r2SCAN run on Pd6AgZn5 (space group Immm) finished: electric field gradient Vzz at Ag = -2.65 ×10²¹ V/m², asymmetry parameter of the electric field gradient at Ag = 0.12